1. monoclinic zirconium oxide, substitutional Sr on the Zr site next to substitutional N on the O site, charge +2, spin 1/2, on the O site with 3 Zr at a mean 2.09 Å, about C1 symmetry, nucleus: Zr with 7 O at 2.01 to 2.35 Å, 3.15 Å from the atom with the most spin: r²SCAN on HSE06 geometries (remark: the isotropic part lacks core polarization; in a test radical the isotropic part was over 25% off the all-electron value) axial ⁹¹Zr hyperfine coupling b (A∥ = a + 2b) -2.30 MHz